First-principles data

r²SCAN predicts that Rh-substituting Zn at the [001] symmetric tilt Σ5 (310) grain boundary in CsCl-type RhAl (site of lowest segregation energy, one solute atom per 0.84 nm²) has a nearest Rh neighbour distance from the Zn solute of 2.45 Å, a nearest Al neighbour distance from the Zn solute of 2.60 Å and a Voronoi cell volume of the Zn solute of 14.9 Å^3.